Simulation summary

Mo(110)/w-Al₀.₆₇Sc₀.₃₃N(0001)/Mo(110) capacitor in short circuit, 8 cation planes thick, ordered alloy with zigzag chains of the rarer cation, bcc Mo strained to fit the film, single domain, with 1/3 F added for each outermost cation at its top interface, polarized toward the top interface, at the interface that the polarization points toward / r2SCAN+rVV10 (remark: not checked against measurements) / surface density of contacts between the film's Al and the electrode's Mo 7.2 per nm² / shortest Al(film)–Mo(electrode) distance 2.92 Å / average Al(film)–Mo(electrode) contact distance 3.05 Å